Simulation summary

CrPd4Au4 in I4/mmm, neutral Cr-on-Pd antisite, 27-atom cell / DFT-r2SCAN (remark: not the ground state) / density of states within about 0.4 eV of the Fermi level: 0.666 states/eV per atom / spin polarisation near the Fermi level: 43.59 % / net spin moment of the cell: 15.99 μB / largest spin moment on one atom: 3.712 μB
Y2IrNi3As4 (yttrium iridium nickel arsenide) in P-4m2 / SCAN+rVV10 / density of states within about 0.4 eV of the Fermi level: 0.465 states/eV per atom